Computed values

crystal; system; theory; result
the reactant complex of the gas-phase protolysis In(CH3O)2F + CH3OH → In(CH3O)3 + HF; singlet; ωB97X-D3(BJ); "d(In–F) for the bond broken by the reaction 1.99 Å; bond order (Mayer) of the In–F bond broken on going from reactants to products 0.74; d(H–O) for the bond broken by the reaction 0.97 Å; bond order (Mayer) of the H–O bond broken on going from reactants to products 0.92; r(In–O) for the bond made in the reaction 2.27 Å; bond order (Mayer) of the In–O bond formed on going from reactants to products 0.33"
first transition state in the aqueous cleavage of the In-O bond of In(OH)2(H2O)-OSn(OH)3 (a cluster model of an oxide of In, Ga, Zn or Sn, such as IGZO or ITO) by HF with H3O⁺; "3 further explicit waters, etchant at 1 mol/L, its parts already together, a path on which the metal first binds the new group; at this point: In-F forms"; B3LYP-D4/C-PCM; forming In–F bond distance 2.488 Å